Simulation summary

crystal; symmetry; system; theory; remark; result
bare amorphous Al2O3; -; "surface Al atom (bonded to 3 O, and to F of the adsorbate; 0.2 Å below the adsorbate-free surface's top heavy atom) beside intact adsorbed WF6, coverage 0.90 per nm²"; r²SCAN on r²SCAN+rVV10 geometries; "one small patch, and a learned potential made the glass; partly dissociated, with a bond stretched by over 18%; at best metastable, as a reacted form is lower"; "atoms-in-molecules (AIM) charge on Al in the ground state 2.49 e; final-state Bader charge of Al, including the core-hole charge 2.99 e"
clean Al(111) surface; -; "surface Al atom (bonded to 9 Al, and to Cl of the adsorbate; 0.2 Å above the adsorbate-free surface's top heavy atom; one of 2 alike) beside intact adsorbed SiHCl3, coverage 0.91 per nm²"; r²SCAN on r²SCAN+rVV10 geometries; "partly dissociated, with a bond stretched by over 18%; at best metastable, as a reacted form is lower"; "atoms-in-molecules (AIM) charge on Al in the ground state 0.58 e; final-state Bader charge of Al, including the core-hole charge -0.67 e"
tantalum nitride (TaN); P-6m2; (10-10) cleavage through a layer of substitutional Al on Ta sites, WC-type structure, 2.95 Al per nm² or 1 per 4 primitive cells of the plane, neutral cell, cut between atomic planes 1.70 Å apart, with N outermost on one side and Ta on the other, with Al on the relaxed surface after cleaving, on the side cut with Ta outermost; r²SCAN; r2SCAN probably overstates the clean faces' magnetism; "QTAIM atomic charge q(Al) 2.14 e; shortest aluminum-nitrogen distance 2.045 Å; vertical position of Al with respect to the outermost host atom (positive outward) -0.37 Å"
TiN; Fm-3m; cleavage through a sheet of Al on Ti sites in the (100) plane, 2.79 Al per nm² or 1 per 4 primitive cells of the plane, neutral cell, cut between atomic planes 2.12 Å apart, with Ti and N outermost on both sides, with Al in the crystal before cleaving; r²SCAN; -; "QTAIM atomic charge q(Al) 2.47 e; shortest aluminum-nitrogen distance 2.042 Å; expansion perpendicular to the sheet -0.01 Å"
clean NiAl(110); -; "surface Al atom (bonded to 6 Ni and 2 Al, and to Cl of the adsorbate; 0.1 Å above the adsorbate-free surface's top heavy atom) beside intact adsorbed WOCl4, coverage 1.08 per nm²"; r²SCAN on r²SCAN+rVV10 geometries; partly dissociated, with a bond stretched by over 18%; "atoms-in-molecules (AIM) charge on Al in the ground state 1.80 e; final-state Bader charge of Al, including the core-hole charge 0.41 e"
Ru; P63/mmc; (0001) cleavage through a layer of substitutional Al on Ru sites, 5.26 Al per nm² or 1 per 3 primitive cells of the plane, neutral cell, cut between atomic planes 2.13 Å apart, with Al in the crystal before cleaving; r²SCAN; -; "QTAIM atomic charge q(Al) 1.97 e; shortest aluminum-ruthenium distance 2.676 Å; expansion perpendicular to the sheet 0.06 Å"
gallium nitride (GaN); -; Al_Ga-Cd_Ga associate, charge -1, atom: Al with 4 N at 1.84 to 1.91 Å, part of the defect; r²SCAN; -; QTAIM atomic charge of Al in the ground state 2.41 e
clean Si0.5Ge0.5(100)-p(2×2) with buckled dimers; -; "Al atom (in CH3AlCl; bonded to C and Cl, and to Ge of the surface) of reacted AlMe2Cl (split into CH3AlCl (on Ge and Si) and CH3 (on Si)), coverage 0.82 per nm²"; r²SCAN on r²SCAN+rVV10 geometries; "one random arrangement of the alloy; other products may be lower"; "atoms-in-molecules (AIM) charge on Al in the ground state 2.04 e; final-state Bader charge of Al, including the core-hole charge 1.33 e; Bader electrons gained by the adsorbate upon core-hole creation (overestimates the charge transfer) 1.27"
zinc-blende ZnS; -; Ag_Zn-Al_Zn associate, charge 0, atom: Al with 4 S at 2.23 to 2.28 Å, part of the defect; r²SCAN; -; QTAIM atomic charge of Al in the ground state 2.28 e
a-Al2O3 between two W(110) contacts (6.2 extra O/nm²); -; "Al atom (bonded to 3 O at 1.73 to 1.78 Å and 1 N at 1.84 Å; bonded to the added N; 3.0 Å into the amorphous Al2O3 from the electrode's outer plane) at N on O's site (1.2 Å outside the electrode's outer plane) in a stack"; r²SCAN; "one small model of the interface; the stack has a lower, rebuilt form"; "aluminum net charge from Bader partitioning of the ground-state density 2.56 e; number of extra electrons on the core-ionised atom in bands within approximately 1 eV of the Fermi level 0.02"
rutile GeO2; P42/mnm; Al_Ge-F_O associate, charge 0, atom: Al with 5 O at 1.82 to 1.90 Å and 1 F at 1.94 Å, part of the defect; r²SCAN; -; QTAIM atomic charge of Al in the ground state 2.54 e
rhombohedral perovskite LaAlO3; -; V_O-H_i associate, charge +1; r²SCAN; the H fills the vacancy; "q_Bader(Al) averaged over 2 atoms 2.0 Å from the defect center 2.49 e; Bader atomic charge at a single La site (distance to defect centre: 2.6 Å) 2.14 e; q_Bader(O) averaged over 8 atoms 2.6 Å from the defect center -1.56 e; q_Bader(La) averaged over 2 atoms 2.7 Å from the defect center 2.14 e; Bader atomic charge at a single La site (distance to defect centre: 2.9 Å) 2.15 e; Bader atomic charge at a single O site (distance to defect centre: 3.6 Å) -1.55 e"
ZnO(0001) (wurtzite, hydroxylated, 5.6 bridging OH/nm²); -; "Al atom (in C4H10AlO; bonded to O and C, and to 2 O of the surface) of the adsorbed product of the step O-H* + AlMe2(OiPr) → O-AlMe(OiPr)* + CH4, coverage 0.92 per nm²"; r²SCAN on r²SCAN+rVV10 geometries; "the slab has an unscreened polarization field; the product may have lower forms"; "atoms-in-molecules (AIM) charge on Al in the ground state 2.42 e; final-state Bader charge of Al, including the core-hole charge 2.75 e; Bader electrons gained by the adsorbate upon core-hole creation (overestimates the charge transfer) 0.33"
hydroxylated anatase TiO2(001) at a terminal OH coverage of 4.7 nm⁻²; -; Al atom (bonded to 3 Cl, and to O of the surface) of intact adsorbed AlCl3, coverage 0.78 per nm²; r²SCAN on r²SCAN+rVV10 geometries; the real surface's full reconstruction is left out; "atoms-in-molecules (AIM) charge on Al in the ground state 2.41 e; final-state Bader charge of Al, including the core-hole charge 2.66 e; Bader electrons gained by the adsorbate upon core-hole creation (overestimates the charge transfer) 0.17"
bare (100)-oriented germanium surface with asymmetric dimers in a primitive (2×2) pattern; -; "Al atom (in C2H6Al; bonded to 2 C, and to 2 Ge of the surface) of the adsorbed product of the step AlMe3 → AlMe2* + Me*, coverage 0.78 per nm²"; r²SCAN on r²SCAN+rVV10 geometries; the product may have lower forms; "atoms-in-molecules (AIM) charge on Al in the ground state 2.11 e; final-state Bader charge of Al, including the core-hole charge 1.51 e; Bader electrons gained by the adsorbate upon core-hole creation (overestimates the charge transfer) 1.10"
bare AlN(10-10); -; "surface Al atom (bonded to 3 N, and to O of the adsorbate; level with the adsorbate-free surface's top heavy atom; Al-N 1.78 to 1.87 Å, Al-adsorbate O 1.97 Å) beside intact adsorbed CoCp(CO)2, coverage 1.08 per nm²"; r²SCAN on r²SCAN+rVV10 geometries; -; "atoms-in-molecules (AIM) charge on Al in the ground state 2.40 e; final-state Bader charge of Al, including the core-hole charge 2.70 e"